DFT results

| crystal | symmetry | system | method | remark | result |
|---|---|---|---|---|---|
| gas-phase dissociative ionization e⁻ + Se(OH)(OiPr) → Se(OiPr)⁺ + OH + 2 e⁻ | - | - | CCSD(T)//ωB97X-D3(BJ) | not checked against measurements | E<sub>th</sub> (thermochemical, 0 K) 11.30 eV |
| tetragonal PbTiO3 | P4mm | Mo on Ti's site, with the pure elements as reservoirs | rev-vdW-DF2 with HSE06 band edges | not checked against measurements | defect formation enthalpy with the Fermi energy at midgap 3.57 eV; ground-state defect charge for E<sub>F</sub> − E<sub>V</sub> = E<sub>g</sub>/2 2 e |
| amorphous In-Ga-Zn-O (In:Ga:Zn = 5:1:3) | - | O atom (bonded to 4 In at 2.16 to 2.23 Å), quenched, defect-free, sample ID 2 | DFT (r2SCAN) | such values missed their lab check; a learned potential made the glass | oxygen-17 quadrupolar coupling C_Q 2.43 MHz; quadrupole asymmetry parameter η 0.50 |
| gas-phase reaction Sr(acac)2 → Sr(acac) + acac | - | acac: acetylacetonato | a collision-limit estimate on ωB97M-V//PBE0-D3(BJ) | not checked against measurements | log10 of an upper bound on the high-pressure rate constant in s⁻¹ at 200 °C -34.3; log10 of an upper bound on the high-pressure rate constant in s⁻¹ at 300 °C -24.7; log10 of an upper bound on the high-pressure rate constant in s⁻¹ at 400 °C -18.0 |
| *CH<sub>3</sub>CH<sub>2</sub>CH<sub>3</sub> → *CH<sub>3</sub>CH<sub>2</sub>CH<sub>2</sub> + *H on t-WSi<sub>2</sub>(112) (tetragonal phase, Si-terminated) | - | - | RPBE//rev-vdW-DF2 | the reactant is unbound in this method, so this means little | forward barrier E<sub>a</sub>,fwd, referenced to the adsorbed reactant 1.62 eV |
| amorphous In-Ga-Zn oxide (In:Ga:Zn = 2:1:2) | - | O atom (bonded to 2 In and 1 Zn at 2.06 to 2.12 Å), defect-free, quenched sample 1 | LAK on r2SCAN geometries | such values missed their lab check; a learned potential made the glass | oxygen-17 quadrupolar coupling C_Q -2.73 MHz |
| amorphous In-Ga-Zn-O (In:Ga:Zn = 1:1:4) | - | O atom (neighbours Ga at 1.81 Å (which has 4 O), Zn at 1.94 Å (4 O), Ga at 1.98 Å (4 O); 2.94 Å from the defect) at an O vacancy (charge 0; the missing O was bonded to 1 In, 1 Ga and 2 Zn; nearest metals Ga at 1.6 Å, Zn at 1.7 Å, In at 2.4 Å, Zn at 2.6 Å and Zn at 3.3 Å), broadening width 1 eV, energies corrected to reproduce the experimental peak in ZnO | LAK with a full core hole on r2SCAN geometries | such values missed their lab check; a learned potential made the glass | rising-edge energy at 0.25 Mb in the O K-edge absorption spectrum 531.86 eV; center of gravity of the O K-edge absorption from 528 to 548 eV 538.81 eV; O K-edge XAS peak position (1st of 3 peaks) 533.8 eV; E<sub>peak</sub> (O K-edge XAS, 2nd of 3 peaks) 537.3 eV; O K-edge absorption peak energy (3rd of 3 peaks) 545.6 eV |
| wurtzite GaN | P63mc | Sr on Ga's site, net spin 2 μB at charge +1 and 1 μB at charge 0 | hybrid DFT (HSE06) | - | E(+/0) - E<sub>VBM</sub> 0.27 eV; E<sub>CBM</sub> - E(+/0) 2.95 eV |
| hexagonal BN | - | H<sub>N</sub> | G0W0 from r2SCAN + r2SCAN+rVV10 relaxation energies | the host's gap may be too narrow; not converged with the cell's size; not checked against measurements | E(0/-) - E<sub>VBM</sub> 5.45 eV |
| amorphous In-Ga-Zn-O (In:Ga:Zn = 4:1:1) | - | O atom (bonded to 2 In, 1 Ga and 1 Zn; 3.90 Å from the defect) at interstitial H (charge -1; as H on metal; nearest metals In at 1.8 Å, In at 2.5 Å, In at 2.9 Å, Zn at 3.3 Å and Zn at 3.5 Å) | DFT (r2SCAN) | not checked against measurements; a learned potential made the glass; usually not the lowest form at this charge; includes a lasting rearrangement of the glass; without the cell's charged background, about 0.2 eV higher per unit of positive charge; with the core hole its sign may differ | initial-state O 1s core-level binding energy shift relative to the O average in the defect-free film 0.18 eV; change in the atom's initial-state O 1s binding energy on introducing the defect -0.09 eV |
| a single Ag adatom at a close-packed step of Ag(100) | - | - | DFT-PBEsol | the same calculation in r2SCAN+rVV10 missed its lab check on metal adatoms | adatom adsorption energy at the lower step edge, referenced to the isolated atom (negative if bound) -2.834 eV |
| wurtzite Al0.83Sc0.17N with compensating vacancies on 4.17% of the cation sites and compensating vacancies on 4.17% of the N sites | - | stress-free, one quasi-random Al38Sc8N46 cell | DFT (r2SCAN) | - | lattice parameter a 3.205 Å; unit-cell edge c 4.966 Å |
| gas-phase reaction SiCl3I → SiCl3 + I | - | - | r2SCAN-D4//PBE0-D3(BJ) | - | 298 K enthalpy of reaction 283.6 kJ mol⁻¹ |
| SiBr(CH<sub>3</sub>)<sub>3</sub>(ads) on Mo(110) | - | - | rev-vdW-DF2 | - | ZPE change on adsorption -0.01 eV; q<sub>Bader</sub>(ads) -0.05 e; work function shift on adsorption at 1 adsorbate per 1.12 nm² -1.33 eV; highest unscaled harmonic adsorbate frequency ω<sub>max</sub> 3033 cm-1 |
| a stack of monoclinic HfO2(010) between W(110) electrodes with 5.6 more O per nm² | - | interface 2 | DFT (r2SCAN) | one small model of the interface; the same calculation in HSE06 failed its lab check on electron barriers | p-type SBH, E<sub>F</sub> − E<sub>VBM</sub>(oxide) 3.07 eV |
| t-Hf<sub>0.5</sub>Zr<sub>0.5</sub>O<sub>2</sub>:Ca (P42/nmc) with 3.12% Ca on the cation sublattice and 1.56% charge-compensating V_O on the O sublattice | - | coherent with the (001) plane of the polar phase at -2% biaxial strain, in its own most stable orientation, one SQS supercell (Zr<sub>16</sub>Hf<sub>15</sub>CaO<sub>63</sub>) | r2SCAN+rVV10 | - | unit-cell volume per cation site 33.09 Å3; mean biaxial stress (tension positive) -3.4 GPa |
| atomic N adsorbed on TiN(111), with a full layer of O in the places of the next N | - | areal density of adsorbates: 1.08 nm⁻² | rev-vdW-DF2 | not checked against measurements; an idealized termination; a bond of the surface opens | adsorption energy, defined as E(adsorbate/surface) − E(surface) − E(free adsorbate) -2.35 eV; adsorption energy using one-half the total energy of free N<sub>2</sub> as the zero 2.81 eV |
| Ruddlesden-Popper Sr<sub>3</sub>Ti<sub>2</sub>O<sub>7</sub> in which La occupies 1 of the Sr sites and Al occupies 1 of the Ti sites in each 2-formula-unit cell | - | lowest arrangement found, stress-free, space group Amm2, the ideal Ruddlesden-Popper cell's axes a ≤ b | PBEsol on r2SCAN+rVV10 geometries | not checked against measurements | average BEC of Ti along a 6.54 e; mean Born effective charge Z*<sub>bb</sub> of Ti 6.54 e; mean Born effective charge Z*<sub>cc</sub> of Ti 5.59 e; average BEC of Al along a 3.84 e; mean Born effective charge Z*<sub>bb</sub> of Al 3.84 e; mean Born effective charge Z*<sub>cc</sub> of Al 3.42 e |
| alpha-CaF<sub>2</sub> | - | Va<sub>Ca</sub>, energetically preferred configuration in each charge state | DFT (r2SCAN) | not checked against measurements | elastic dipole P at charge -2, Fermi level at the valence band maximum, with P<sub>ij</sub> = P δ<sub>ij</sub> (positive for expansion of the host) 9.3 eV |
| OH-terminated wz-CoO(0001), 5.7 bridge-bonded OH per nm², a model for cobalt's native oxide | - | reaction OH* + aniline → NHPh* + H2O, 1.40 nm² periodic slab, gas held at 10 Pa | transition-state theory on rev-vdW-DF2//r2SCAN+rVV10 | not checked against measurements; this method nearly closes the oxide's gap | Arrhenius desorption energy E<sub>des</sub> of the gaseous product, T = 250 °C 0.67 eV; log10 of the desorption rate constant of the gaseous product in s⁻¹ at 250 °C 10.1 |
| HfZrO<sub>4</sub> | Pc | Al<sub>Hf</sub>, polar orthorhombic phase, Hf and Zr in alternate (001) planes, charge 0, spin 1/2, about C1 symmetry, nucleus: Zr with 7 O at 2.01 to 2.40 Å, 2.4 Å from the atom with the most spin | hybrid DFT (HSE06) | a lower, rearranged state exists; the isotropic part is numerically unsure by about 3 MHz; the isotropic part lacks core polarization | smallest-magnitude principal value of the ⁹¹Zr hyperfine tensor 4.39 MHz; ⁹¹Zr hyperfine interaction tensor eigenvalue of second-largest magnitude 5.20 MHz; largest-magnitude principal value of the ⁹¹Zr hyperfine tensor 5.57 MHz |
| O vacancy in amorphous Ga–Zn–O with a cation ratio Ga:Zn of 5:1 | - | site-averaged (7 sites), O site coordinated by 2 Ga + 1 Zn, E<sub>F</sub> = E<sub>CBM</sub>, reference ½O<sub>2</sub> | hybrid DFT (HSE06) | a learned potential made the glass; not checked against measurements | defect formation energy, q = 0 3.61 eV |
| amorphous In-Ga-Zn-O (In:Ga:Zn = 2:2:1) | - | Zn atom (neighbours O at 1.97, 2.00, 2.02 and 2.04 Å; nearest metal Ga at 3.03 Å), quenched, defect-free, sample ID 5 | DFT (r2SCAN) | not checked against measurements; a learned potential made the glass | initial-state Zn 1s core-level binding energy shift relative to the Zn average in the defect-free film 0.12 eV |
| clean Al(111) | - | F atom (in F5W; bonded to W; one of 3 alike) of reacted WF6 (split into F5W (on Al) and F (on Al)), adsorbed at an areal density of 0.91/nm² | RPBE ΔSCF on r2SCAN+rVV10 geometries | not checked against measurements; other products may be lower | F 1s core-level shift (CLS) from F bound to W in gas-phase WF<sub>6</sub> after conversion to the vacuum scale by adding the adsorbate-free surface's work function -4.91 eV |
| Al<sub>2</sub>Ca | Fd-3m | 0.2 at% Ca above stoichiometry | RPBE + dilute-defect thermodynamics | the same calculation in r2SCAN missed its lab check on diffusion in compounds; a lower path may exist | effective activation energy for diffusion via the Ca interstitial at 300 °C (formation + migration) 3.81 eV |
| amorphous InGaZnO4 (cooled at 270 K/ps) | - | O atom (bonded to 3 In and 1 Ga; 3.12 Å from the defect) at interstitial H (charge -1; as a hydroxyl; nearest metals Zn at 2.6 Å, In at 2.7 Å, In at 2.7 Å, In at 2.7 Å and In at 2.9 Å) | DFT (r2SCAN) | such values missed their lab check; a learned potential made the glass; it may ionize in a larger cell; metals trap two of the electrons, and in HSE06 such forms are almost never as stable as charge +1 | oxygen-17 quadrupolar coupling C_Q 2.91 MHz; quadrupole asymmetry parameter η 0.82 |
| N-MoOCl<sub>3</sub>* on AlN(0001) (surface Al terminated by 75% NH<sub>2</sub> and 25% NH<sub>3</sub>), formed by reaction of MoOCl<sub>4</sub> with N-H* and elimination of HCl | - | reaction MoOCl3* + H2 → MoHOCl2* + HCl, 1.00 nm² periodic slab, gas held at 10 Pa | transition-state theory on optB88-vdW//r2SCAN+rVV10 | not checked against measurements; the polar slab has an unscreened field; the precursor's own reaction is doubtful; the reference surface relaxed to a lower form | activation energy of the reaction from the adsorbed state, from the local Arrhenius slope at 250 °C 0.89 eV; common logarithm of the forward reaction rate coefficient (per second, from the adsorbed state) at 250 °C 1.5; log10 of the reverse rate constant in s⁻¹ at 250 °C 12.2; Arrhenius desorption energy E<sub>des</sub> of the gaseous product, T = 250 °C 0.57 eV; log10 of the desorption rate constant of the gaseous product in s⁻¹ at 250 °C 9.8; log10 of the reaction probability per impingement at T = 250 °C -13.3 |
| neutral O atom interacting with a neutral Cu atom in vacuum | - | lowest electronic state found, relative to the separated-atom limit | scalar-relativistic MP2 | not checked against measurements | V(r = 0.125 Å) 11087.2 eV; V(r = 0.15 Å) 7990.2 eV; V(r = 0.2 Å) 4521.4 eV; V(r = 0.25 Å) 2810.8 eV; V(r = 0.3 Å) 1882.4 eV; V(r = 0.35 Å) 1312.9 eV |
| an adatom of Bi on free-standing monolayer 2H-WSe2 | - | - | rev-vdW-DF2 | not checked against measurements | binding energy of the free neutral atom to the sheet (positive if bound) 0.34 eV |
| 2H-MoTe2 | P63/mmc | Si on Mo's site | r2SCAN+rVV10 with HSE06 band edges | a charge may not be stable | E(+/0) - E<sub>VBM</sub> 0.33 eV; E<sub>CBM</sub> - E(+/0) 0.86 eV; E(-/2-) - E<sub>VBM</sub> 1.09 eV; E<sub>CBM</sub> - E(-/2-) 0.10 eV |
| AlAs | F-43m | slip by 1/2[1-10] on (111), in the shuffle set, under 2% tensile biaxial strain in the plane | DFT (r2SCAN) | not checked against measurements | γ<sub>us</sub> (normal relaxation only) 1315 mJ/m²; normalized displacement at the GSFE curve maximum, with atoms relaxed only normal to the fault plane 0.5; τ<sub>max</sub> (relaxed only along the normal) 10.75 GPa |
| GeSi<sub>3</sub> | P-4m2 | Zn<sub>i</sub>, ordered compound, μ<sub>i</sub> set to the pure elements | hybrid DFT (HSE06) | a lower state may be missing; not checked against measurements | defect formation enthalpy with the Fermi energy at midgap 2.46 eV; ground-state defect charge for E<sub>F</sub> − E<sub>V</sub> = E<sub>g</sub>/2 1 e; E<sub>f</sub>(q = +2, E<sub>F</sub> = E<sub>VBM</sub>) 1.77 eV; E<sub>f</sub>(q = +1, E<sub>F</sub> = E<sub>VBM</sub>) 2.00 eV; E<sub>f</sub>(q = 0, E<sub>F</sub> = E<sub>VBM</sub>) 2.51 eV |